Calculated properties

Crystal; System; Functional; Electronic density of states near the Fermi level (within about 0.2 eV) [states/eV per atom]; Mean Fermi speed [10⁵ m/s]
rhombohedral elemental phosphorus; -3% biaxial strain in the (0001) plane; HSE12s; 0.152; 8.409